At the r2SCAN+U level, PtMoO4 (space group P4/n) shows a crystallographic density D_x of 6.03 g cm⁻³.
According to r2SCAN+D4, In2Se5 (space group P212121) has a formation enthalpy of -0.46 eV per atom.
At the r2SCAN+U level, Ca3FeScSi3O12 (space group Ia-3, cubic) shows an atomic volume of 11.2 Å³ per atom.
At the optB86b-vdW level, AuSb16F47 (space group Cm, monoclinic) shows a total magnetic moment per atom of 0.00 μ_B/atom.
According to r2SCAN, Bi2(SO4)2(S2O3) (space group Cc, monoclinic) has a total magnetic moment per atom of 0.00 μ_B/atom.
According to r2SCAN+rVV10, Sr2CdWO6 (space group P21/c, monoclinic) has a theoretical bandgap of 3.63 eV.
According to r2SCAN+rVV10, Cs3CuWSeS4 (space group P21/m, monoclinic) has a crystallographic density D_x of 4.09 g cm⁻³, a formation energy with respect to competing phases of 41 meV per atom and a cohesive energy per atom of 4.05 eV per atom.
At the HSE06 level, Cu2Al2Te3Se (space group C2, monoclinic) shows a total magnetic moment per atom of 0.00 μ_B/atom.
At the r2SCAN level, a (112)-oriented surface of orthorhombic perovskite yttrium scandate (against: GaAs) shows a VBM depth below vacuum (semi-local functional) of 6.71 eV and an E_vac − E_CBM (semilocal DFT) of 1.66 eV.
According to r2SCAN, YTi2O4 (space group Cmcm, orthorhombic) has a formation enthalpy of -3.22 eV per atom.
At the r2SCAN level, Y2Ni4Ga3 (space group Cmce, orthorhombic) shows a formation enthalpy of -0.55 eV per atom.
At the r2SCAN level, the neutral oxygen vacancy in Ag7Nb8O24 (space group R3, rhombohedral) (O-rich) shows a defect formation enthalpy ΔH_f of 1.11 eV.